Q: What does r2SCAN meta-GGA give for the Ag2Mn3V3O12(110) surface (space group C2/c, monoclinic) (a half layer of Ag termination above 2 O)?
A: The mean surface excess energy per unit area is 0.65 J/m² and the mean direction-averaged surface stress (tensile positive) is 0.2 N/m.